DFT results

Task: estimate the phonons alone in PBEsol, with the spins held in order, at 300 K result for C15 ZrFe2 [Fd-3m].
Answer: phonon-limited electrical resistivity at 300 K 25.84 μΩ·cm and electronic mean free path ℓ (300 K, phonon scattering only) 5.8 nm

Q: What does phonons alone in PBEsol, with the spins held in order, at 300 K give for cubic HfMnRh2 [Fm-3m]?
A: The phonon-limited electrical resistivity at 300 K is 9.50 μΩ·cm and the electronic mean free path ℓ (300 K, phonon scattering only) is 26.3 nm.

Task: estimate the phonons alone in PBEsol, with the spins held in order, at 300 K result for cubic ScMnNi2 [Fm-3m].
Answer: phonon-limited electrical resistivity at 300 K 16.75 μΩ·cm and electronic mean free path ℓ (300 K, phonon scattering only) 4.8 nm

Q: What does phonons alone in PBEsol, with the spins held in order, at 300 K give for inverse Heusler Fe2NiSi?
A: The phonon-limited electrical resistivity at 300 K is 10.67 μΩ·cm and the electronic mean free path ℓ (300 K, phonon scattering only) is 10.6 nm.

Q: What does phonons alone in PBEsol, with the spins held in order, at 300 K give for cubic Rh2CoAl [Fm-3m]?
A: The phonon-limited electrical resistivity at 300 K is 6.85 μΩ·cm and the electronic mean free path ℓ (300 K, phonon scattering only) is 43.0 nm.

Task: estimate the phonons alone in PBEsol, with the spins held in order, at 300 K result for Heusler Rh2MnSn.
Answer: phonon-limited electrical resistivity at 300 K 14.16 μΩ·cm and electronic mean free path ℓ (300 K, phonon scattering only) 13.2 nm

Task: estimate the phonons alone in PBEsol, with the spins held in order, at 300 K result for CaCu5-type YFe5 [P6/mmm] (remark: relaxed again to a volume 10% smaller than its try's).
Answer: phonon-limited electrical resistivity at 300 K 17.25 μΩ·cm and electronic mean free path ℓ (300 K, phonon scattering only) 6.3 nm